| formula | case | method | remark | result |
|---|---|---|---|---|
| Si–N bond cleavage by aqueous HF₂⁻ in the silicon nitride cluster model Si(NH₂)₃-NHSiF₃ | 3 further explicit waters, etchant at 1 mol/L, associative path | ωB97M-V/SMD//B3LYP-D4 | this method missed its lab check; the change with temperature is unreliable; probably overstates the barrier, as another protonated group would leave first; ωB97M-V's Si-N barriers are far below those from measured etch rates | ΔG‡ at 80 °C (maximum rise in G from the reactants or any prior minimum) 78.7 kJ/mol; log10(k_Eyring/s⁻¹) per bond at 80 °C with 1 mol/L etchant 1.2 |
| Si–N bond cleavage by F⁻ in the silicon nitride cluster model Si(NH₂)₂F-NHSiH₃ in aqueous solution | 2 further explicit waters, etchant at 1 mol/L, a second alternative to the lowest path found, associative path | ωB97M-V/SMD//B3LYP-D4 | this method missed its lab check; ωB97M-V's Si-N barriers are far below those from measured etch rates | ΔG‡ at 25 °C (maximum rise in G from the reactants or any prior minimum) 74.0 kJ/mol |